{"compound": "hexagonal ZrCr₆Ge₆", "space_group": "P6/mmm, #191", "method": "r2SCAN meta-GGA", "unit cell dimension a [angstrom]": 5.010, "lattice parameter c [angstrom]": 8.234, "calculated density [g/cm^3]": 7.783, "nearest-neighbor distance averaged over all atoms [angstrom]": 2.544}